According to r2SCAN+rVV10, NpRb2S6U2 in No. 12 has a mean Rb Bader volume of 28.9 Å³, a mean U Bader volume of 20.8 Å³, a mean Np Bader volume of 21.1 Å³ and a mean S Bader volume of 33.4 Å³.
At the r2SCAN level, marcasite-type FeSe2 in Pnnm shows a mean Fe Bader volume of 10.3 Å³ and a mean Se Bader volume of 19.5 Å³.
At the r2SCAN level, Ag2GeSnSr in No. 107 shows a mean Sr Bader volume of 20.1 Å³, a mean Ag Bader volume of 22.7 Å³, a mean Sn Bader volume of 28.4 Å³ and a mean Ge Bader volume of 23.9 Å³.
According to r2SCAN, Ca2Fe2C3 in C2/m has a mean Ca Bader volume of 12.4 Å³, a mean Fe Bader volume of 10.3 Å³ and a mean C Bader volume of 14.0 Å³.
At the r2SCAN level, Ge7Nb6Ni16 in No. 225 shows a mean Nb Bader volume of 14.8 Å³, a mean Ni Bader volume of 11.7 Å³ and a mean Ge Bader volume of 13.0 Å³.
At the r2SCAN level, Fe2In5Nb4 in No. 10 shows a mean Nb Bader volume of 16.8 Å³, a mean Fe Bader volume of 14.0 Å³ and a mean In Bader volume of 22.1 Å³.
According to r2SCAN, BiCuO2 in R-3m has a mean Bi Bader volume of 18.9 Å³, a mean Cu Bader volume of 20.9 Å³ and a mean O Bader volume of 14.5 Å³.
At the r2SCAN level, Sr2Rh3PdAs4 in P-4m2 shows a mean Sr Bader volume of 17.5 Å³, a mean Rh Bader volume of 19.5 Å³, a mean Pd Bader volume of 19.2 Å³ and a mean As Bader volume of 19.5 Å³.
At the r2SCAN+rVV10 level, Cl4OW in No. 79 shows a mean W Bader volume of 10.3 Å³, a mean O Bader volume of 13.5 Å³ and a mean Cl Bader volume of 28.7 Å³.
At the r2SCAN+rVV10 level, BaCl8Rb6 in No. 225 shows a mean Rb Bader volume of 29.0 Å³, a mean Ba Bader volume of 26.9 Å³ and a mean Cl Bader volume of 39.2 Å³.
According to r2SCAN, IrNi3 in No. 25 has a mean Ni Bader volume of 10.4 Å³ and a mean Ir Bader volume of 15.6 Å³.
According to r2SCAN, LaPt2Sn2 in No. 11 has a mean La Bader volume of 22.9 Å³, a mean Pt Bader volume of 25.4 Å³ and a mean Sn Bader volume of 20.1 Å³.
According to r2SCAN, Co5Fe in No. 164 has a mean Fe Bader volume of 10.7 Å³ and a mean Co Bader volume of 11.2 Å³.
At the r2SCAN level, HfZrPd2Au2In2 in P-4m2 shows a mean Hf Bader volume of 13.6 Å³, a mean Zr Bader volume of 14.0 Å³, a mean Pd Bader volume of 20.1 Å³, a mean Au Bader volume of 22.6 Å³ and a mean In Bader volume of 17.2 Å³.
At the r2SCAN level, FrBeF3 in Pnma shows a mean Fr Bader volume of 40.9 Å³, a mean Be Bader volume of 1.3 Å³ and a mean F Bader volume of 16.9 Å³.
According to r2SCAN, In3Y2Zn in No. 25 has a mean Y Bader volume of 18.1 Å³, a mean Zn Bader volume of 21.9 Å³ and a mean In Bader volume of 28.4 Å³.
At the r2SCAN level, Mg3Pt3CuZn2 in P-62m shows a mean Mg Bader volume of 5.3 Å³, a mean Pt Bader volume of 24.6 Å³, a mean Cu Bader volume of 17.2 Å³ and a mean Zn Bader volume of 13.0 Å³.
According to r2SCAN+rVV10, NpOBr2 in Cm has a mean Np Bader volume of 17.3 Å³, a mean O Bader volume of 11.2 Å³ and a mean Br Bader volume of 32.8 Å³.
According to r2SCAN, Ca2Ge3Ni2 in No. 63 has a mean Ca Bader volume of 12.9 Å³, a mean Ni Bader volume of 15.4 Å³ and a mean Ge Bader volume of 22.8 Å³.
According to r2SCAN+U, BiMn2O5 in Pbam has a mean Bi Bader volume of 16.5 Å³, a mean Mn Bader volume of 7.9 Å³ and a mean O Bader volume of 12.3 Å³.
According to r2SCAN+U, MnSi(BO3)2 in R-3 has a mean Mn Bader volume of 9.9 Å³, a mean Si Bader volume of 2.5 Å³, a mean B Bader volume of 1.4 Å³ and a mean O Bader volume of 11.9 Å³.
At the r2SCAN+rVV10 level, MoS4Ta in No. 8 shows a mean Ta Bader volume of 12.1 Å³, a mean Mo Bader volume of 12.9 Å³ and a mean S Bader volume of 21.8 Å³.
At the r2SCAN level, CuNbSc in No. 129 shows a mean Sc Bader volume of 11.7 Å³, a mean Nb Bader volume of 21.8 Å³ and a mean Cu Bader volume of 18.8 Å³.
At the r2SCAN level, Cu14MnNi in No. 38 shows a mean Mn Bader volume of 10.8 Å³, a mean Ni Bader volume of 12.1 Å³ and a mean Cu Bader volume of 11.6 Å³.
At the r2SCAN level, Ag2Zn5 in No. 12 shows a mean Ag Bader volume of 17.7 Å³ and a mean Zn Bader volume of 13.7 Å³.
According to r2SCAN, Ag2BeSnS4 in I-42m has a mean Ag Bader volume of 21.6 Å³, a mean Be Bader volume of 2.1 Å³, a mean Sn Bader volume of 18.3 Å³ and a mean S Bader volume of 26.3 Å³.
At the r2SCAN level, Ag5Mg5Zn2 in No. 166 shows a mean Mg Bader volume of 6.8 Å³, a mean Ag Bader volume of 28.8 Å³ and a mean Zn Bader volume of 19.8 Å³.
According to r2SCAN, Au4CaSc in No. 123 has a mean Ca Bader volume of 12.2 Å³, a mean Sc Bader volume of 10.6 Å³ and a mean Au Bader volume of 23.8 Å³.
According to r2SCAN, YRh4Ga2Al in R-3m has a mean Y Bader volume of 12.9 Å³, a mean Rh Bader volume of 19.1 Å³, a mean Ga Bader volume of 12.7 Å³ and a mean Al Bader volume of 5.4 Å³.
According to r2SCAN+rVV10, C10H16N10S2Zn in No. 15 has a mean Zn Bader volume of 10.9 Å³, a mean C Bader volume of 9.3 Å³, a mean N Bader volume of 14.7 Å³, a mean H Bader volume of 5.8 Å³ and a mean S Bader volume of 34.2 Å³.
According to r2SCAN, Cr4GeInN2 in No. 187 has a mean Cr Bader volume of 10.0 Å³, a mean In Bader volume of 22.3 Å³, a mean Ge Bader volume of 19.0 Å³ and a mean N Bader volume of 10.3 Å³.
According to r2SCAN+rVV10, Cs2Pt3S4 in No. 69 has a mean Cs Bader volume of 35.4 Å³, a mean Pt Bader volume of 21.0 Å³ and a mean S Bader volume of 25.5 Å³.